Crystal  System  Functional  Remark  Result
amorphous Si3N4 surface with 4.3 F atoms and 4.3 NH groups per nm²  reaction BuSH → SBu* + H* (by S-H scission, opening one of the surface's Si-N bonds; BuSH = butanethiol), A = 1.16 nm², P = 10 Pa  transition-state theory on r²SCAN+rVV10  this method missed its lab check on sticking probabilities; its edge-sharing tetrahedra may be unusually reactive; one patch of a glass that a learned potential made; the product can fall back, so it assumes a further step that takes 1 s; the slab has a lower form  log10(net TOF / s⁻¹) at 150 °C, without competing reactions -7.5; log10(net TOF / s⁻¹) at 250 °C, without competing reactions -8.6; log10(net TOF / s⁻¹) at 350 °C, without competing reactions -9.4; log10(net TOF / s⁻¹) at 450 °C, without competing reactions -9.9
methylated amorphous SiO2 with 2.8 × 10¹⁴ Si-CH3/cm² and 1.4 × 10¹⁴ OH/cm² (SiOCH model)  reaction O-H* + Si2H6 → O-SiH2(SiH3)* + H2, A = 1.45 nm², P = 10 Pa  transition-state theory on HSE06-D3(BJ)//r²SCAN+rVV10  r2SCAN+rVV10 missed its lab check on sticking probabilities; one patch of a glass that a learned potential made; the slab may have a lower form  log10(net TOF / s⁻¹) at 150 °C, without competing reactions -12.3; log10(net TOF / s⁻¹) at 250 °C, without competing reactions -9.9; log10(net TOF / s⁻¹) at 350 °C, without competing reactions -8.2; log10(net TOF / s⁻¹) at 450 °C, without competing reactions -7.0
bare W(110)  reaction HfCp(NMe2)3 → C11H22HfN3* + H* (by C-H scission; HfCp(NMe2)3 = (cyclopentadienyl)tris(dimethylamido)hafnium) at a full inhibitor layer of trimethoxy(propyl)silane (bound by Si(nPr)(OMe)3 → SiC5H13O2* + CH2O* + ½ H2; 2.0 per nm²), 1.48 nm² cell, gas at 10 Pa  transition-state theory on r²SCAN+rVV10  not checked against measurements; a product has no bond to the surface, and might desorb; assumes that the H is carried off; the inhibitors move aside, over an unknown barrier; with estimated vibrations  log10(net TOF / s⁻¹) at 150 °C, without competing reactions -14.8; log10(net TOF / s⁻¹) at 250 °C, without competing reactions -13.3; log10(net TOF / s⁻¹) at 350 °C, without competing reactions -12.3
bare (0001) face of ruthenium  reaction HfCl4 → HfCl3* + Cl* at a full inhibitor layer of 1,2,4-triazole (bound by triazole → C2H3N3*; 3.8 per nm²), A = 1.57 nm², P = 10 Pa  transition-state theory on r²SCAN+rVV10  not checked against measurements; an unconfirmed saddle; the inhibitors move aside, over an unknown barrier; the product can fall back, so it assumes a further step that takes 1 s; with estimated vibrations  log10(net TOF / s⁻¹) at 150 °C, without competing reactions -3.3; log10(net TOF / s⁻¹) at 250 °C, without competing reactions -2.6; log10(net TOF / s⁻¹) at 350 °C, without competing reactions -2.1